When H interstitial near the Si(001) interface with Si$_2$N$_2$O (on the a-Si$_2$N$_2$O side, 4.5 Å from interface 2, bonds to N: 1 at charge +1, 1 at charge -1) is calculated with HSE06 (remark: one site in one model; this method missed its lab check), the isotropic part of the 1H hyperfine tensor at the atom with the largest spin, charge state 0 is 1171.7 MHz.

We ran r²SCAN on an additional niobium atom in the amorphous Hf$_{41}$Si$_{11}$N$_{48}$ matrix (initially placed in the largest voids and relaxed, averaged over sites) (remark: a learned potential made the glass) and found that its Nb Bader charge in the transition state for the lowest-barrier migration hop is 1.24 e, its V$_B$(Nb) at the TS of the lowest-E$_a$ hop is 15.6 Å³, its on-site magnetic moment of niobium at the saddle point of the lowest-activation-energy hop is 0.1 μ_B and its closest-atom distance from Nb at the transition state of the lowest-barrier diffusion hop is 2.13 Å.